We ran PBEsol ΔSCF on r2SCAN+rVV10 geometries on a C atom (in C4H10Al; bonded to 3 H and C; one of 2 alike) of reacted AlEt3 (split into C4H10Al (on O) and C2H5 (on Si)) on CH3-terminated amorphous SiO2 (4.1 Si-CH3 nm⁻²) (at a coverage of 0.69/nm²) (remark: not checked against measurements; one small patch, and a learned potential made the glass; other products may be lower) and found that its core-level C 1s binding-energy shift (relative to C bonded to 3 H and C in gaseous AlEt3) is -0.17 eV.